Computed values

When LiYTe2 (I41/amd) is calculated with HSE06, the computed direct band gap is 1.558 eV.
When Cs2BiOF5 (I4mm) is calculated with LDA, the volume per atom is 20.5 A^3/atom.
We ran DD-RSH-CAM on ZnHfSiO5 (C2/c) and found that its computed VBM–CBM gap is 7.52 eV.
We ran HSE06 on SrWO3 (Pm-3m) and found that its volume per atom is 12.5 A^3/atom.